First-principles data

amorphous MoO3 with 4.1 OH per nm² (a model of molybdenum's native oxide), (dimethylamino)trimethylsilane adsorbed, 1.46 nm² cell; r2SCAN+rVV10 (remark: a lower, reacted state exists; an electron probably moves on adsorption; one patch of a glass that a learned potential made; the adsorbed molecule is an ion); shortest adsorbate–surface Si–O distance (Si of the adsorbate, O of the surface) 3.32 Å; net Bader charge on the adsorbed molecule 0.49 e
amorphous SiO2 with 4.1 OH per nm², SiH4 adsorbed, 1.45 nm² cell; r2SCAN+rVV10 (remark: one patch of a glass that a learned potential made; the slab has a lower form); shortest adsorbate–surface Si–O distance (Si of the adsorbate, O of the surface) 3.23 Å; net Bader charge on the adsorbed molecule 0.01 e
OH-terminated amorphous Al2O3 (7.2 OH nm⁻²), SiH3Cl adsorbed, supercell area of 1.11 nm²; r2SCAN+rVV10 (remark: includes a surface proton's move; one patch of a glass that a learned potential made; the slab has a lower form); shortest adsorbate–surface Si–O distance (Si of the adsorbate, O of the surface) 1.92 Å; shortest adsorbate–surface Cl–H distance (Cl of the adsorbate, H of the surface) 2.14 Å; maximum adsorption-induced Si–Cl bond stretching in the molecule 14 %; net Bader charge on the adsorbed molecule 0.02 e